[r2SCAN + harmonic transition-state theory] Ge dangling bond with two Ge and one O back bonds near the Ge(001)/Al2O3 interface, 0.3 Å into the Ge from interface 2, the lower (001) face of Ge against Al2O3, total charge 0, reaction: Ge• + H2 → Ge-H + H (remark: one path at one site in one model; the released atom ends up bonded, not free; an end point may not be fully relaxed; more than one step, with one saddle converged; the path dips below its start; only H's modes are counted, with one too many at the saddle; no tunnelling; not checked against measurements): forward kinetic isotope effect, k_H/k_D, at 125 °C = 2.1, forward kinetic isotope effect, k_H/k_D, at 400 °C = 1.6
[r2SCAN meta-GGA] fcc Cu(111) / D023 Al3Zr(114) junction, listed from the bottom up, matched at 22:2 surface cells, strained by up to 2.1%, each crystal's close-packed rows turned from the last one's by 7° (remark: an idealized interface): interplanar distance across the Cu/Al3Zr interface (Cu lower, Al3Zr upper) = 2.21 Å, shortest Cu-Al distance between the lower Cu and the upper Al3Zr = 2.38 Å, shortest Cu-Zr distance between the lower Cu and the upper Al3Zr = 2.55 Å
[RPBE + defect scattering theory] cubic LiAl (space group Fd-3m), Li self-interstitial (Li_i) (remark: not checked against measurements; may not be converged with the cell's size; a host atom left its site as it relaxed; another form has nearly the same energy): residual resistivity per atomic percent in the dilute limit = 23.2 μΩ cm per at.%
[DFT-LDA] zinc- and hafnium-codoped wurtzite Al0.67Sc0.33N, with 8.33% and 8.33% of cation sites occupied, respectively, stress-free, one quasi-random Al24Sc16Hf4Zn4N48 cell, single domain (remark: not checked against measurements): 31 component of the piezoelectric stress tensor e = -0.93 C m⁻², 15 component of the piezoelectric stress tensor e = -0.19 C m⁻², substrate-clamped piezoelectric coefficient (e31,f) = -6.28 C m⁻²
[r2SCAN-D4/SMD//B3LYP-D4 with no outer waters] formation of [TiF5(H2O)]⁻ from [TiF4(H2O)2] and F⁻ in water with release of H2O (remark: the same calculation in ωB97M-V/SMD missed its lab check; the method's mean absolute error on like measurements is 8.8 log units): common logarithm of the equilibrium binding constant at 25 °C = 20.0
[RPBE on rescaled rev-vdW-DF2 geometries] Hf in place of one Rh atom 0.7 Å below the stepped Rh(211) surface (remark: the same calculation in rev-vdW-DF2 missed its lab check on pure metals): substitutional formation energy E_form (Hf supplied by solid hafnium, Rh removed to solid rhodium) = -2.67 eV, impurity segregation energy, E(this site) − E(same site type 4.5 Å deep) = -0.47 eV
[CCSD(T)//ωB97X-D3(BJ)] the gas-phase dissociation GeH2(tBu) → GeH2 + tBu (remark: not checked against measurements): 0 K bond dissociation energy = 1.87 eV
[ωB97M-V//ωB97X-D3(BJ)] gas-phase dissociative ionization e⁻ + AlMe(NH2)2 → Al(NH2)2 + CH3⁺ + 2 e⁻ (remark: not checked against measurements): thermodynamic threshold energy at 0 K = 13.50 eV
[DD-RSH-CAM] HfO2 (space group Pca21), Ti on Hf's site (remark: less sure for a partly filled d or f shell; the carriers may be the host's own; a charge may not be stable; this method missed its lab check): (0/2+) transition level above the valence band = 1.65 eV, (0/2+) transition level below the conduction band = 5.46 eV
[transition-state theory on r2SCAN+rVV10] a-SiO2 (4.1 OH/nm²), reaction MoF6 → MoF5* + F* at a full inhibitor layer of butylphosphonic acid (bound by BuPO3H2 + OH* → PC4H10O3* + H2O; 3.4 per nm²), less one molecule per cell,, 1.45 nm² cell, gas at 10 Pa (remark: not checked against measurements; an unconfirmed saddle; one patch of a glass that a learned potential made; the product can fall back, so it assumes a further step that takes 1 s; the slab has a lower form; with estimated vibrations): log10(net TOF / s⁻¹) at 250 °C, without competing reactions = -11.5, log10(net TOF / s⁻¹) at 400 °C, without competing reactions = -12.1, log10(net TOF / s⁻¹) at 550 °C, without competing reactions = -12.5
[r2SCAN meta-GGA] nickeline (NiAs), r2SCAN structure (remark: the lattice has imaginary phonons at 295 K in one or more functionals): ρ₀λ product along a (constant mean free path approximation) = 8.89 ×10⁻¹⁶ Ω m², product of bulk resistivity and electron mean free path for current along c, with constant mean free path = 7.81 ×10⁻¹⁶ Ω m², resistivity times electron mean free path (same λ for all states, from the directional mean of the conductivity) = 8.50 ×10⁻¹⁶ Ω m²
[harmonic transition-state theory on r2SCAN+rVV10//rev-vdW-DF2] SiI2* → SiI* + I* on Si-terminated TiSi(210) (b < c < a) (remark: the same calculation in rev-vdW-DF2 missed its lab check on barriers): log10 of the reverse rate coefficient in s⁻¹ per surface site at 300 °C, for unit coverages of the reacting species = 12.3, log10 of the reaction probability per gas-surface collision at 300 °C = 0.0
[rev-vdW-DF2] W(C2H5)/W(110) adsorption system: Bader net charge Q_ads = -0.22 e, work function change upon adsorption at one adsorbate per 1.14 nm² = -0.85 eV, maximum harmonic vibrational wavenumber of the adsorbate = 3015 cm^-1
[HSE06-D3(BJ)//r2SCAN+rVV10 with a ωB97M-V cluster correction] Si(111), with one F on each top Si atom, etch step (*Si)3SiF + H2O(g) → (*Si)2SiF(OH) + *SiH (H2O breaking the Si-Si back bond), 1.15 nm² cell (remark: r2SCAN+rVV10 missed its lab check on barriers): E(TS) − E(adsorbed reactants) = 1.59 eV, relative TS energy (separated reactants = 0) = 1.36 eV, energy barrier for the reverse reaction = 1.71 eV, overall reaction barrier, taken as the greatest climb from any state to one after it = 1.59 eV
[LAK on r2SCAN geometries] non-crystalline In–Ga–Zn oxide with [In]:[Ga]:[Zn] = 4:1:1, O atom (bonded to 2 In and 1 Ga at 1.83 to 2.14 Å), defect-free, quenched sample 2 (remark: such values missed their lab check; a learned potential made the glass): ¹⁷O quadrupole coupling C_Q (eQV_zz/h) = 4.35 MHz
[rev-vdW-DF2] Ge(110) surface with all other sites capped by H, band of the bend of GeH bonded to three Ge (4 modes per cell) at the reacting site before the step GeH3* → GeH* + H2(g) (at two bonded surface atoms (Ge-GeH3 and Ge-H)), 1.4 nm² cell (remark: not checked against measurements): surface-normal component of the infrared intensity per cell = 2.7 km/mol
[r2SCAN+rVV10] layered hexagonal (held flat) AlN with Ca on 12.5% of the cation sites and Ge on 12.5% of the cation sites, stress-free, one quasi-random Al36Ca6Ge6N48 cell: effective number of nearest neighbors of N = 4.2, mean interatomic distance from N to its bonded neighbors = 1.964 Å
[PBE0-D3(BJ)] gaseous TaI2 (remark: a ground state's spin is unsure): r(Ta-I) between the central atom and the ligand = 2.628 Å, IAO atomic charge at the Ta center = 0.56 e, net Bader charge on the Ta center = 1.06 e
[harmonic transition-state theory on RPBE//rev-vdW-DF2] the reaction HF* → F* + H* on Ni/Si-terminated NiSi(010) (axes b < a < c) (remark: the saddle is mainly another motion than the bond's breaking): log₁₀ of the forward rate constant k_f (s⁻¹) at 200 °C = 10.6, log₁₀ of the forward rate constant k_f (s⁻¹) at 300 °C = 10.8, log₁₀ of the forward rate constant k_f (s⁻¹) at 400 °C = 10.9, log10 of the reverse rate coefficient in s⁻¹ per surface site at 300 °C, for unit coverages of the reacting species = -2.3, log10 of the reaction probability per gas-surface collision at 300 °C = -3.2
[rev-vdW-DF2] pristine (111) facet of Cu, ordered monolayer of the thiol C6H5F9S (R-SH → RS* + ½ H2, R = 1H,1H,2H,2H-perfluorohexyl), 3.64 molecules per nm², 2 per cell (remark: not checked against measurements; without the metal adatoms that real thiolates bind): energy change per molecule on reaction of the gas with the uncoated surface (negative if energy is released) = -1.53 eV, area-normalized reaction energy with respect to the uncoated substrate and the vapor (negative values favorable) = -5.6 eV/nm²
[HSE06 hybrid DFT] rutile SnO2, In on the Sn site (InSn) (remark: a lower state may be missing; not checked against measurements): emission FWHM at 300 K for electron capture in charge state 0 = 0.69 eV
[r2SCAN meta-GGA] wurtzite GaN (space group P6_3mc), Li on the Ga site (LiGa), net spin 1 μB at charge -1 and 0 μB at charge -2: mass-weighted atomic displacement between the relaxed -1 and -2 charge states = 1.40 amu^½ Å, maximum atomic displacement between charge states -1 and -2 = 0.18 Å
[RPBE] atomic Cl adsorbed on bare Ru(0001), coverage 0.99 per nm² (remark: the same calculation in r2SCAN+rVV10 missed its lab check): adsorbate binding energy E_b (more negative = stronger binding) = -3.45 eV, adsorption energy referenced to half a gas-phase Cl2 molecule = -2.16 eV
[r2SCAN meta-GGA] amorphous ternary oxide containing indium and gallium in a mole ratio of 1 to 1, Ga atom (neighbours O at 1.83, 1.84 and 1.87 Å; H at 1.98 Å; nearest metal Ga at 2.92 Å; 1.98 Å from the defect) with the most spin in its sphere at an O vacancy holding two H (charge +1; as H2; the missing O was bonded to 3 Ga; nearest metals Ga at 1.8 Å, Ga at 2.2 Å, Ga at 2.3 Å, Ga at 3.3 Å and In at 3.4 Å) (remark: a learned potential made the glass; it may ionize in a larger cell; this form is never the stable one in HSE06): local s spin magnetization inside the PAW sphere = 0.063 electrons, p contribution to the atom's net spin in its projector augmented-wave (PAW) sphere = 0.071 electrons, d component of the site-projected spin magnetisation (PAW sphere) = 0.009 electrons